Calculated properties

H on Se's site in free-standing monolayer 2H-WSe2 | hybrid DFT (HSE06) | q at EF = E_VBM + Eg/2: 0.00 e | upper end of the range of stable charges: 1 e | most negative stable charge state: -1 e
substitutional Cl at the S site in a freestanding 2H-WS₂ monolayer under a compressive biaxial strain of 2% | dielectric-dependent range-separated hybrid r²SCAN | q at EF = E_VBM + Eg/2: 1 e | upper end of the range of stable charges: 1 e | most negative stable charge state: -1 e
N on S's site beside N on S's site across the layer in free-standing monolayer 2H-MoS2 | rev-vdW-DF2 | q at EF = E_VBM + Eg/2: 0.00 e